First-principles data

Q: What does r2SCAN give for interstitial H near the interface of SiO2 on GaN(1-100) (1.3 Å into the GaN from interface 2, bonded to 1 N at charge +1, bonded to 3 Ga at charge -1) (remark: one site in one model; one charge is only metastable; its depth differs with its charge; the same calculation in HSE06 missed its lab check)?
A: The transition level above valence band of GaN (+1/-1) is 2.42 eV.

Task: estimate the ωB97M-V//ωB97X-D3(BJ) result for the gas-phase protolysis Rh(EtCp)(chd) + N2H4 → Rh(NH2NH)(chd) + EtCpH (EtCpH: 1-ethylcyclopentadiene, chd: 1,3-cyclohexadiene) (remark: this method missed its lab check on activation energies).
Answer: activation enthalpy at 298 K (from separated reactants, singlet path) 161.3 kJ/mol

Q: What does r2SCAN with HSE06 band edges give for a rhodium-for-yttrium substitution (RhY) in Al3YN4 (space group Cm) (an ordered alloy)?
A: The zero phonon line (hole capture at charge 0) is 1.89 eV, the relaxation energy (hole capture at charge 0) is 0.47 eV, the mean phonon energy (hole capture at charge 0) is 73 meV, the lower bound on the Huang Rhys factor (hole capture at charge 0) is 6.4, the classical barrier to nonradiative capture (hole capture at charge 0) is 1.08 eV and the emission width at 300 K (hole capture at charge 0) is 0.46 eV.

Q: What does r2SCAN give for N on O's site in hexagonal La2O3 (space group P-3m1) (net spin 0 μB at charge +1 and 1 μB at charge 0, in a metastable form at charge 0) (remark: one charge is never the lowest (negative U); the host also self-traps holes; such values missed their lab check)?
A: The emission width at 0 K (hole capture at charge 0) is 0.42 eV.

Task: estimate the r2SCAN+rVV10 result for the band of the O-H stretch of weakly hydrogen-bonded OH bonded to Si (the lower in wavenumber of 2 such; 4 modes per cell) on OH-terminated α-cristobalite SiO2(101) with 4.9 single Si-OH groups per nm² (1.6 nm² cell).
Answer: mean length of the stretching bonds 0.968 Å, Cartesian force constant between the bond's two atoms (along the bond) 47.0 eV/Å² and hydrogen-bond length from H to O 2.29 Å

Q: What does HSE06 give for a copper-for-zinc substitution complexed with a magnesium-for-zinc substitution (CuZn–MgZn) in ZnO (charge +1, spin 1, about C1 symmetry, nucleus: Zn with 4 O at 1.95 to 2.04 Å, 3.31 Å from the atom with the most spin) (remark: the isotropic part lacks core polarization)?
A: The principal ⁶⁷Zn hyperfine value (smallest in size) is -3.14 MHz, the principal ⁶⁷Zn hyperfine value (middle in size) is -3.65 MHz and the principal ⁶⁷Zn hyperfine value (largest in size) is -4.57 MHz.

Task: estimate the PBEsol on HSE06 geometries result for a hafnium-for-aluminum substitution complexed with an yttrium-for-aluminum substitution (HfAl–YAl) in AlN (charge -1, spin 1, about Cs symmetry).
Answer: net spin on all the Al atoms 0.48 electrons, net spin on all the Hf atoms 0.58 electrons, net spin on all the N atoms 0.58 electrons and net spin on all the Y atoms 0.35 electrons

Task: estimate the HSE06 result for a fluorine-for-oxygen substitution complexed with a gallium-for-tin substitution (FO–GaSn) in tetragonal rutile SnO2 (charge +1, spin 1/2, about Cs symmetry, nucleus: Sn with 6 O at 2.05 to 2.09 Å, 4.86 Å from the atom with the most spin, mean of 2 alike).
Answer: net spin on the atom (in its Voronoi cell) 0.000 electrons